DFT results

At the PBEsol level, neutral interstitial oxygen in ZrPd14Au in P4/mmm, #123 (32-atom simulation cell, with respect to the elemental phases) shows an energy of formation of 0.4 eV.
According to PBEsol, a neutral Ga-on-C antisite in Hf3GaC2 in P63/mmc (36-atom cell, from the pure elements) has an energy of formation of 4.3 eV.
According to r2SCAN+rVV10, a neutral barium-site vacancy in Ba2TlNbO6 in R-3, #148 (40-atom simulation cell, with respect to the elemental phases) has an energy of formation of 10.2 eV.
At the SevenNet-0 (machine-learned potential) level, a neutral oxygen-site vacancy (5-fold site) in LiBa4Ta3O12 in Im-3m, #229 (40-atom simulation cell, with respect to the elemental phases) shows an energy of formation of 4.8 eV.
According to r2SCAN+rVV10, a neutral copper-site vacancy in RuCo2Cu in I-4m2, #119 (36-atom simulation cell, with respect to the elemental phases) has an energy of formation of 1.7 eV.
According to r2SCAN+SOC, a neutral zinc antisite on the bismuth site in Sc6ZnBi2 in P-62m, #189 (27-atom simulation cell, with respect to the elemental phases) has an energy of formation of 1.6 eV.
According to BEEF-vdW, a neutral zirconium-site vacancy in Sc4ZrN4 in I4/m, #87 (36-atom simulation cell, with respect to the elemental phases) (remark: doubtful: it includes the strain energy of another functional's geometry) has an energy of formation of 3.0 eV.
At the PBEsol level, a neutral Au vacancy (next to 8 Au and 6 Mg) in Mg2Au4Sn in C2/m (42-atom cell, from the pure elements) (remark: doubtful) shows an energy of formation of 0.7 eV.
According to MACE-MPA-0 (machine-learned potential), a neutral nickel antisite on the vanadium site in LaVNiP2 in I-4m2, #119 (25-atom simulation cell, with respect to the elemental phases) has an energy of formation of 0.0 eV.
According to PBEsol, neutral interstitial hydrogen in Ti2NbSi6 in C222, #21 (36-atom simulation cell, with respect to the elemental phases) has an energy of formation of 0.0 eV.
At the PET-OMAD-S (machine-learned potential) level, a neutral phosphorus-site vacancy (site 1 of 4) in InGa2P2As in P3m1, #156 (36-atom simulation cell, with respect to the elemental phases) shows an energy of formation of 3.1 eV.
At the r2SCAN level, a neutral indium-site vacancy in InAl5As6 in C2, #5 (48-atom simulation cell, with respect to the elemental phases) shows an energy of formation of 4.0 eV.